First-principles data

hexagonal Sc$_{2}$NbB$_{6}$ (scandium niobium boride) [#191] by PET-OMAD-S (machine-learned potential) (remark: without LO-TO splitting) => highest zone-center phonon 796 cm-1